- Ce2Mo2C3 (space group C2/m, no. 12): PBE energy of formation -0.3 eV/atom